Calculated properties

compound	symmetry	case	theory	remark	result
O3PbZr	P21/c	p-type conduction	r²SCAN + spin-orbit coupling	-	thermopower S with 1e+18 carriers/cm³ at 900 K 820 μV K⁻¹; thermopower S with 1e+19 carriers/cm³ at 900 K 621 μV K⁻¹; thermopower S with 1e+20 carriers/cm³ at 900 K 423 μV K⁻¹; thermopower S with 1e+21 carriers/cm³ at 900 K 223 μV K⁻¹
LiSe2Y	R-3m	p-type conduction	HSE06 + spin-orbit coupling	-	thermopower S with 1e+18 carriers/cm³ at 900 K 667 μV K⁻¹; thermopower S with 1e+19 carriers/cm³ at 900 K 469 μV K⁻¹; thermopower S with 1e+20 carriers/cm³ at 900 K 276 μV K⁻¹; thermopower S with 1e+21 carriers/cm³ at 900 K 111 μV K⁻¹
Ca2GePd2	Fdd2	p-type conduction	r²SCAN + spin-orbit coupling	The undoped crystal's own electrons and holes change the coefficient by 10 μV/K or more up to 10²⁰ per cm³ at 300 K, up to 10²¹ at 600 K and up to 10²¹ at 900 K, and the second set's often at heavier doping and lower temperature too. Those values, of which some even have their sign reversed, hang on the overlap, and on giving electrons and holes the same relaxation time. HSE06 gives these bands no gap	thermopower S with 1e+18 carriers/cm³ at 900 K -1 μV K⁻¹; thermopower S with 1e+19 carriers/cm³ at 900 K 0 μV K⁻¹; thermopower S with 1e+20 carriers/cm³ at 900 K 2 μV K⁻¹; thermopower S with 1e+21 carriers/cm³ at 900 K 28 μV K⁻¹
P3RbZn4	P4/mmm	p-type conduction	HSE06 + spin-orbit coupling	-	thermopower S with 1e+18 carriers/cm³ at 900 K 471 μV K⁻¹; thermopower S with 1e+19 carriers/cm³ at 900 K 511 μV K⁻¹; thermopower S with 1e+20 carriers/cm³ at 900 K 317 μV K⁻¹; thermopower S with 1e+21 carriers/cm³ at 900 K 133 μV K⁻¹
antifluorite Li2Te	-	p-type conduction	r²SCAN + spin-orbit coupling	-	thermopower S with 1e+18 carriers/cm³ at 900 K 680 μV K⁻¹; thermopower S with 1e+19 carriers/cm³ at 900 K 482 μV K⁻¹; thermopower S with 1e+20 carriers/cm³ at 900 K 289 μV K⁻¹; thermopower S with 1e+21 carriers/cm³ at 900 K 127 μV K⁻¹
beta-O5V2	P21/m	electrons as charge carriers	r²SCAN + spin-orbit coupling	-	thermopower S with 1e+18 carriers/cm³ at 900 K -723 μV K⁻¹; thermopower S with 1e+19 carriers/cm³ at 900 K -525 μV K⁻¹; thermopower S with 1e+20 carriers/cm³ at 900 K -328 μV K⁻¹; thermopower S with 1e+21 carriers/cm³ at 900 K -145 μV K⁻¹
MgO3Sn	I4/mcm	electrons as charge carriers	HSE06 + spin-orbit coupling	-	thermopower S with 1e+18 carriers/cm³ at 900 K -467 μV K⁻¹; thermopower S with 1e+19 carriers/cm³ at 900 K -272 μV K⁻¹; thermopower S with 1e+20 carriers/cm³ at 900 K -107 μV K⁻¹
Ba3MoO6	C2/m	p-type conduction	r²SCAN + spin-orbit coupling	-	thermopower S with 1e+18 carriers/cm³ at 900 K 773 μV K⁻¹; thermopower S with 1e+19 carriers/cm³ at 900 K 575 μV K⁻¹; thermopower S with 1e+20 carriers/cm³ at 900 K 379 μV K⁻¹; thermopower S with 1e+21 carriers/cm³ at 900 K 199 μV K⁻¹
Ag3Bi3Se8Sn	R-3m	p-type conduction	r²SCAN + spin-orbit coupling	The undoped crystal's own electrons and holes change the coefficient by 10 μV/K or more up to 10¹⁹ per cm³ at 300 K, up to 10²⁰ at 600 K and up to 10²⁰ at 900 K, and the second set's often at heavier doping and lower temperature too. Those values hang on the gap, and on giving electrons and holes the same relaxation time. r2SCAN usually makes a gap too narrow. HSE06 gives these bands a gap of 0.45 eV	thermopower S with 1e+18 carriers/cm³ at 900 K 98 μV K⁻¹; thermopower S with 1e+19 carriers/cm³ at 900 K 113 μV K⁻¹; thermopower S with 1e+20 carriers/cm³ at 900 K 200 μV K⁻¹; thermopower S with 1e+21 carriers/cm³ at 900 K 136 μV K⁻¹
AsBO5Pb	P31	electrons as charge carriers	HSE06 + spin-orbit coupling	-	thermopower S with 1e+18 carriers/cm³ at 900 K -707 μV K⁻¹; thermopower S with 1e+19 carriers/cm³ at 900 K -509 μV K⁻¹; thermopower S with 1e+20 carriers/cm³ at 900 K -312 μV K⁻¹; thermopower S with 1e+21 carriers/cm³ at 900 K -125 μV K⁻¹
LiNbO3-type O3SnZn	R3c	p-type conduction	HSE06 + spin-orbit coupling	-	thermopower S with 1e+18 carriers/cm³ at 900 K 874 μV K⁻¹; thermopower S with 1e+19 carriers/cm³ at 900 K 676 μV K⁻¹; thermopower S with 1e+20 carriers/cm³ at 900 K 477 μV K⁻¹; thermopower S with 1e+21 carriers/cm³ at 900 K 280 μV K⁻¹
α′-Ga2S3	Cc	electrons as charge carriers	r²SCAN + spin-orbit coupling	-	thermopower S with 1e+18 carriers/cm³ at 900 K -508 μV K⁻¹; thermopower S with 1e+19 carriers/cm³ at 900 K -315 μV K⁻¹; thermopower S with 1e+20 carriers/cm³ at 900 K -163 μV K⁻¹; thermopower S with 1e+21 carriers/cm³ at 900 K -118 μV K⁻¹
P3SbSn2Zn2	C2	p-type conduction	r²SCAN + spin-orbit coupling	The undoped crystal's own electrons and holes change the coefficient by 10 μV/K or more up to 10¹⁸ per cm³ at 900 K, and the second set's often at heavier doping and lower temperature too. Those values hang on the gap, and on giving electrons and holes the same relaxation time. r2SCAN usually makes a gap too narrow. HSE06 gives these bands a gap of 1.00 eV	thermopower S with 1e+18 carriers/cm³ at 900 K 322 μV K⁻¹; thermopower S with 1e+19 carriers/cm³ at 900 K 417 μV K⁻¹; thermopower S with 1e+20 carriers/cm³ at 900 K 243 μV K⁻¹; thermopower S with 1e+21 carriers/cm³ at 900 K 110 μV K⁻¹
SnSr2	Pnma	p-type conduction	r²SCAN + spin-orbit coupling	The undoped crystal's own electrons and holes change the coefficient by 10 μV/K or more up to 10¹⁸ per cm³ at 600 K and up to 10¹⁹ at 900 K, and the second set's often at heavier doping and lower temperature too. Those values, of which some even have their sign reversed, hang on the gap, and on giving electrons and holes the same relaxation time. r2SCAN usually makes a gap too narrow. HSE06 gives these bands a gap of 0.57 eV	thermopower S with 1e+18 carriers/cm³ at 900 K -190 μV K⁻¹; thermopower S with 1e+19 carriers/cm³ at 900 K 163 μV K⁻¹; thermopower S with 1e+20 carriers/cm³ at 900 K 246 μV K⁻¹; thermopower S with 1e+21 carriers/cm³ at 900 K 104 μV K⁻¹
SSr3Te2	P-3m1	electrons as charge carriers	HSE06 + spin-orbit coupling	-	thermopower S with 1e+18 carriers/cm³ at 900 K -627 μV K⁻¹; thermopower S with 1e+19 carriers/cm³ at 900 K -430 μV K⁻¹; thermopower S with 1e+20 carriers/cm³ at 900 K -237 μV K⁻¹; thermopower S with 1e+21 carriers/cm³ at 900 K -79 μV K⁻¹
As3BiGa4	Amm2	electrons as charge carriers	r²SCAN + spin-orbit coupling	The undoped crystal's own electrons and holes change the coefficient by 10 μV/K or more up to 10¹⁹ per cm³ at 300 K, up to 10¹⁹ at 600 K and up to 10²⁰ at 900 K, and the second set's often at heavier doping and lower temperature too. Those values hang on the overlap, and on giving electrons and holes the same relaxation time. r2SCAN can close a real gap. HSE06 gives these bands a gap of 0.04 eV	thermopower S with 1e+18 carriers/cm³ at 900 K -48 μV K⁻¹; thermopower S with 1e+19 carriers/cm³ at 900 K -63 μV K⁻¹; thermopower S with 1e+20 carriers/cm³ at 900 K -138 μV K⁻¹
CaB6	Pm-3m	electrons	HSE06 + spin-orbit coupling	-	thermopower S with 1e+18 carriers/cm³ at 900 K -18 μV K⁻¹; thermopower S with 1e+19 carriers/cm³ at 900 K -164 μV K⁻¹; thermopower S with 1e+20 carriers/cm³ at 900 K -180 μV K⁻¹
Ba2MoO6Sr	C2/m	electrons as charge carriers	HSE06 + spin-orbit coupling	-	thermopower S with 1e+18 carriers/cm³ at 900 K -727 μV K⁻¹; thermopower S with 1e+19 carriers/cm³ at 900 K -529 μV K⁻¹; thermopower S with 1e+20 carriers/cm³ at 900 K -333 μV K⁻¹; thermopower S with 1e+21 carriers/cm³ at 900 K -149 μV K⁻¹
GeRuSe	Pmn21	holes	HSE06 + spin-orbit coupling	-	thermopower S with 1e+18 carriers/cm³ at 900 K 685 μV K⁻¹; thermopower S with 1e+19 carriers/cm³ at 900 K 611 μV K⁻¹; thermopower S with 1e+20 carriers/cm³ at 900 K 415 μV K⁻¹; thermopower S with 1e+21 carriers/cm³ at 900 K 227 μV K⁻¹
La3InO6	Cmc21	holes	HSE06 + spin-orbit coupling	-	thermopower S with 1e+18 carriers/cm³ at 900 K 810 μV K⁻¹; thermopower S with 1e+19 carriers/cm³ at 900 K 612 μV K⁻¹; thermopower S with 1e+20 carriers/cm³ at 900 K 414 μV K⁻¹; thermopower S with 1e+21 carriers/cm³ at 900 K 220 μV K⁻¹
Al2AuCuO4	P-6m2	electrons as charge carriers	r²SCAN + spin-orbit coupling	The undoped crystal's own electrons and holes change the coefficient by 10 μV/K or more up to 10¹⁸ per cm³ at 900 K, and the second set's often at heavier doping and lower temperature too. Those values hang on the gap, and on giving electrons and holes the same relaxation time. r2SCAN usually makes a gap too narrow. HSE06 gives these bands a gap of 2.11 eV	thermopower S with 1e+18 carriers/cm³ at 900 K -619 μV K⁻¹; thermopower S with 1e+19 carriers/cm³ at 900 K -432 μV K⁻¹; thermopower S with 1e+20 carriers/cm³ at 900 K -239 μV K⁻¹; thermopower S with 1e+21 carriers/cm³ at 900 K -78 μV K⁻¹
PtSSi	Pca21	p-type conduction	HSE06 + spin-orbit coupling	-	thermopower S with 1e+18 carriers/cm³ at 900 K 726 μV K⁻¹; thermopower S with 1e+19 carriers/cm³ at 900 K 528 μV K⁻¹; thermopower S with 1e+20 carriers/cm³ at 900 K 332 μV K⁻¹; thermopower S with 1e+21 carriers/cm³ at 900 K 154 μV K⁻¹
Ca5Ge3	I4/mcm	electrons as charge carriers	HSE06 + spin-orbit coupling	-	thermopower S with 1e+18 carriers/cm³ at 900 K -36 μV K⁻¹; thermopower S with 1e+19 carriers/cm³ at 900 K -37 μV K⁻¹; thermopower S with 1e+20 carriers/cm³ at 900 K -44 μV K⁻¹; thermopower S with 1e+21 carriers/cm³ at 900 K -58 μV K⁻¹
Bi2GeO5	C2/c	p-type conduction	r²SCAN + spin-orbit coupling	The holes are so heavy that they may hop rather than move in bands, which the calculation assumes	thermopower S with 1e+18 carriers/cm³ at 900 K 832 μV K⁻¹; thermopower S with 1e+19 carriers/cm³ at 900 K 634 μV K⁻¹; thermopower S with 1e+20 carriers/cm³ at 900 K 436 μV K⁻¹; thermopower S with 1e+21 carriers/cm³ at 900 K 236 μV K⁻¹
K2O2	Cmce	holes	r²SCAN + spin-orbit coupling	The holes are so heavy that they may hop rather than move in bands, which the calculation assumes	thermopower S with 1e+18 carriers/cm³ at 900 K 914 μV K⁻¹; thermopower S with 1e+19 carriers/cm³ at 900 K 716 μV K⁻¹; thermopower S with 1e+20 carriers/cm³ at 900 K 518 μV K⁻¹; thermopower S with 1e+21 carriers/cm³ at 900 K 319 μV K⁻¹
AgGaO8Se2	C2/m	p-type conduction	r²SCAN + spin-orbit coupling	The holes are so heavy that they may hop rather than move in bands, which the calculation assumes	thermopower S with 1e+18 carriers/cm³ at 900 K 832 μV K⁻¹; thermopower S with 1e+19 carriers/cm³ at 900 K 636 μV K⁻¹; thermopower S with 1e+20 carriers/cm³ at 900 K 437 μV K⁻¹; thermopower S with 1e+21 carriers/cm³ at 900 K 237 μV K⁻¹
Ag2BaF2Se2Sr	P4mm	electrons as charge carriers	HSE06 + spin-orbit coupling	-	thermopower S with 1e+18 carriers/cm³ at 900 K -491 μV K⁻¹; thermopower S with 1e+19 carriers/cm³ at 900 K -296 μV K⁻¹; thermopower S with 1e+20 carriers/cm³ at 900 K -125 μV K⁻¹
AgCuZnSnTe4	I-4	holes	HSE06 + spin-orbit coupling	-	thermopower S with 1e+18 carriers/cm³ at 900 K -60 μV K⁻¹; thermopower S with 1e+19 carriers/cm³ at 900 K 90 μV K⁻¹; thermopower S with 1e+20 carriers/cm³ at 900 K 199 μV K⁻¹; thermopower S with 1e+21 carriers/cm³ at 900 K 84 μV K⁻¹
Pd5ZnSe	P4/mmm	electrons	HSE06 + spin-orbit coupling	-	thermopower S with 1e+18 carriers/cm³ at 900 K 34 μV K⁻¹; thermopower S with 1e+19 carriers/cm³ at 900 K 34 μV K⁻¹; thermopower S with 1e+20 carriers/cm³ at 900 K 34 μV K⁻¹; thermopower S with 1e+21 carriers/cm³ at 900 K 32 μV K⁻¹
AgO3Ta	R-3c	electrons as charge carriers	r²SCAN + spin-orbit coupling	-	thermopower S with 1e+18 carriers/cm³ at 900 K -736 μV K⁻¹; thermopower S with 1e+19 carriers/cm³ at 900 K -538 μV K⁻¹; thermopower S with 1e+20 carriers/cm³ at 900 K -341 μV K⁻¹; thermopower S with 1e+21 carriers/cm³ at 900 K -152 μV K⁻¹
Ca2Ta2O7	C2/m	electrons	r²SCAN + spin-orbit coupling	-	thermopower S with 1e+18 carriers/cm³ at 900 K -797 μV K⁻¹; thermopower S with 1e+19 carriers/cm³ at 900 K -599 μV K⁻¹; thermopower S with 1e+20 carriers/cm³ at 900 K -400 μV K⁻¹; thermopower S with 1e+21 carriers/cm³ at 900 K -197 μV K⁻¹
CaH2O2-II	-	p-type conduction	r²SCAN + spin-orbit coupling	-	thermopower S with 1e+18 carriers/cm³ at 900 K 838 μV K⁻¹; thermopower S with 1e+19 carriers/cm³ at 900 K 640 μV K⁻¹; thermopower S with 1e+20 carriers/cm³ at 900 K 442 μV K⁻¹; thermopower S with 1e+21 carriers/cm³ at 900 K 244 μV K⁻¹